| Crystal | Symmetry | Case | Method | Magnetic moment per atom [μ_B/atom] |
|---|---|---|---|---|
| monoclinic V2WS5Te | Cm | at the lattice parameters of WMo2S5Te | HSE06+D3(BJ) | 0.2 |